r2SCAN meta-GGA predicts that a (10-11)-oriented CaNi4B surface (P6/mmm) (terminated by a half layer of Ca over Ni) has a surface formation energy of 1.89 J m-2.